[r2SCAN molecular dynamics] InGaZnO4, recoiling O atom, layered, Ga/Zn-ordered structure, axes b < a < c, bonded to 3 In and 1 Zn, 182-atom cell at 0 K, kicked along [0.04 1 0.49], 31° from pointing at a bonded neighbour, on a line that passes 1.1 Å from the O atom 2.6 Å ahead (remark: not checked against measurements): total formation energy of the relaxed defects left by a recoil of 20.6 eV = 5.98 eV
[PBEsol on r2SCAN geometries] GaSb (gallium antimonide) (F-43m, no. 216), primary Ga recoil, PKA bonded to 4 Sb, 144-atom supercell, T = 0 K, recoil about 3° off [111] and 3° from the direction to a bonded neighbor, impact parameter 0.1 Å with the Sb atom 2.6 Å ahead, single trajectory at a PKA energy of 14.3 eV (remark: not checked against measurements): excess energy of the relaxed damaged cell over the undamaged cell = 3.17 eV
[r2SCAN molecular dynamics] WS2, recoiling S atom, 2H polytype, bonded to 3 W, 168-atom cell at 0 K, at r2SCAN+rVV10's lattice, kicked about 3° off [11-20], 47° from pointing at a bonded neighbour, on a line that passes 0.2 Å from the S atom 3.2 Å ahead (remark: not checked against measurements): total formation energy of the relaxed defects left by a recoil of 24.8 eV = 6.46 eV